Calculated properties

We ran TM on a (111) thin film of Ir3Rh (about 9 Å thick, with Zr for the outermost Rh) and found that its work function is 4.7 eV.
When the Rh2Si(010) surface [Pnma, No. 62] (7.8 Å film) is calculated with HSEsol, the work function is 5.0 eV.
We ran HSE06 hybrid DFT on the (100) surface of NiSn4 [P4/nbm] (6.3 Å film) (remark: doubtful) and found that its work function is 4.3 eV.
We ran BEEF-vdW on the CCo2(110) surface [Pnnm, No. 58] (12.2 Å film) and found that its work function is 4.6 eV.
We ran rVV10 on a nanosheet of AgP2S6V [P2/c, No. 13] (2 layers) (remark: not the ground state) and found that its work function is 5.7 eV.
When the O5RuW(100) surface [Pmma, No. 51] (3.8 Å film) is calculated with HSE06 hybrid DFT (remark: doubtful: the k-mesh, or the interpolation on it, may be too coarse), the work function is 4.8 eV.
When a (100) film of BaPdInSn2 (about 10 Å thick (on the ordered crystal's own axes), with Ga for the outermost In) is calculated with HSE06 hybrid DFT, the work function is 3.6 eV.
We ran MGGAC on the (101) surface of CsRu2As2 [I4/mmm] (15.5 Å film) and found that its work function is 4.0 eV.
When a (110) thin film of Cr3V5 (about 8 Å thick, with Mo for the outermost Cr) is calculated with DFT-LDA, the work function is 4.7 eV.
We ran r2SCAN meta-GGA on the AgIrMoW(010) surface [Pmm2, No. 25] (15.7 Å film) and found that its work function is 4.9 eV.
When the Hf5Ru6Zr(010) surface [Cmmm, No. 65] (13.6 Å film) is calculated with DFT (PBEsol), the work function is 4.4 eV.
We ran r2SCAN+D3(BJ) on the (110) surface of ScAu2Al [Fm-3m] (9.2 Å film) and found that its work function is 4.1 eV.
When the Mg4MnPd5(110) surface [P4/mmm, No. 123] (8.5 Å film) is calculated with HSE12s (remark: not the ground state), the work function is 4.0 eV.
We ran HISS+SOC on the (110) surface of IrRhIn2 [Fm-3m] (11.3 Å film) and found that its work function is 4.9 eV.
We ran r2SCAN+rVV10 on the Ag8MgSn2(110) surface [C2/m, No. 12] (7.9 Å film) and found that its work function is 4.3 eV.
We ran HSE06 hybrid DFT on the La8Zn(110) surface [I4/mmm, No. 139] (15.1 Å film) and found that its work function is 2.9 eV.